Calculated properties

According to transition-state theory on optB88-vdW//r²SCAN+rVV10, the reaction [C3H3N2]H* + HfCl4 → [C3H3N2]HfCl3* + HCl at a full inhibitor layer of imidazole (bound by imidazole + OH* → C3H3N2* + H2O; 3.3 per nm²) on amorphous HfO2 with 6.7 OH per nm² (1.19 nm² cell, gas at 10 Pa) (remark: not checked against measurements; an unconfirmed saddle; one patch of a glass that a learned potential made; with estimated vibrations) has a log10 of the net rate per site in s⁻¹ at 150 °C, ignoring competing reactions of -12.3, a log10 of the net rate per site in s⁻¹ at 250 °C, ignoring competing reactions of -7.4 and a log10 of the net rate per site in s⁻¹ at 350 °C, ignoring competing reactions of -4.1.